DFT results

## RbErTe$_{4}$ (P4/nbm, tetragonal)
HSE results
remark: 4f levels left out
calculated E$_{gap}$: 0.66 eV

## GdRhIn2 (Cmcm)
r²SCAN results
theoretical density: 9.30 g/cm^3
decomposition energy ΔE$_{d}$ (compound minus competing phases): -19 meV/atom
crystal binding energy relative to isolated atoms: 4.27 eV per atom
electronic density of states at the Fermi level N(E$_{F}$): 0.48 per eV per atom

## UReB$_{4}$ (Pbam, orthorhombic), (010) slab
r2SCAN+rVV10 results
surface energy γ: 3.18 J m⁻²

## Ca$_{3}$MgO$_{4}$ (Cmmm, orthorhombic), rhodium incorporated on the magnesium sublattice
the study of a defect in HSE06 (with r2SCAN's lattice and size correction) results
HSE06 donor ionization energy: 2.89 eV
E$_{A}$ − E$_{VBM}$ of the defect (HSE06): 3.04 eV
HSE06-calculated depth ΔE of the deepest defect level from the closer of E$_{c}$ and E$_{v}$: 2.76 eV

## AgHg$_{2}$InSe$_{4}$ (I-42m, tetragonal)
HSE results
calculated lowest direct bandgap: 0.34 eV
calculated E$_{gap}$ with SO coupling: 0.25 eV

## moganite-type AlPO4 (P2/c), interstitial Cl
the study of a defect (r2SCAN, against HSE06's band edges) results
defect formation energy E$_{f}$ (E$_{F}$ at midgap, most favorable chemical potentials): 2.72 eV
interstitial formation energy at mid-gap (elemental reference): 1.52 eV

## La$_{2}$Zn$_{5}$In (Cmcm, orthorhombic)
r²SCAN results
modulus of rigidity: 36 GPa
E: 91 GPa

## ZnC4H2O4·2H2O (Cc), (010) surface
r2SCAN+rVV10 results
surface energy γ: 0.29 J m⁻²

## Ti2TaGe2 (P4/mbm), (211) surface
r²SCAN results
surface energy γ: 1.94 J m⁻²

## Rb$_{2}$Al$_{2}$Sb$_{3}$ (Pbca, orthorhombic)
r2SCAN+rVV10 results
modulus of rigidity: 7 GPa
E: 20 GPa

## Sr$_{4}$TiN$_{4}$ (P-1, triclinic)
r²SCAN results
optical dielectric constant calculated with r2SCAN: 5.82

## Ti2Sn3O10 (Cmm2), Mg on Sn's site
r2SCAN, against HSE06's band edges results
deepest defect energy level (above the VBM or below the CBM, whichever is closer): 0.55 eV

## pyrite-type GeN$_{2}$
r2SCAN+rVV10 results
modulus of rigidity: 254 GPa
E: 585 GPa

## Ca16PtSi7O32 (Cm)
r²SCAN results
ΔH$_{f}$: -3.13 eV per atom

## NiZr$_{3}$N$_{3}$ (P4/mmm, tetragonal)
r²SCAN results
ΔH$_{f}$: -1.66 eV per atom

## Si$_{2}$Se (Cmcm, orthorhombic)
r2SCANh results
magnetization M: 0.00 μ_B/atom

## Ba$_{7}$SnAs$_{16}$S$_{32}$ (P1, triclinic)
HSEsol results
average volume per atom: 26.1 Å³/atom

## Ag$_{16}$Cu$_{8}$NiO$_{4}$(PO$_{4}$)$_{7}$ (P1, triclinic), (011) slab
r²SCAN results
remark: perhaps lowered by a distortion
surface energy γ: 0.51 J m⁻²

## Cd$_{4}$ZnSe$_{5}$ (I-4, tetragonal)
r²SCAN results
E$_{b}$ (hydrogenic donor): 14.2 meV
donor Bohr radius: 50.5 angstrom
effective static dielectric constant seen by a point charge: 10.0

## PrSc$_{15}$Mo$_{8}$O$_{48}$ (Fmm2, orthorhombic)
r2SCANh results
theoretical density: 4.60 g/cm^3
decomposition energy ΔE$_{d}$ (compound minus competing phases): 81 meV/atom

## Ba$_{9}$Y$_{2}$Si$_{6}$O$_{24}$ (R-3, rhombohedral)
r2SCAN+rVV10 results
ΔH$_{f}$: -3.39 eV per atom

## LaAsO$_{3}$ (P2$_{1}$/m, monoclinic)
r²SCAN results
self-trapped hole (STH) level above E$_{v}$: 1.38 eV
STH binding energy: 0.40 eV

## delafossite CuAlO$_{2}$ (R-3m, rhombohedral), neutral missing oxygen atom, O-rich
r²SCAN results
ΔE$_{f}$: 6.12 eV

## Sr$_{2}$Bi$_{2}$O$_{2}$Te$_{3}$ (C2/m, monoclinic)
r²SCAN results
E: 41 GPa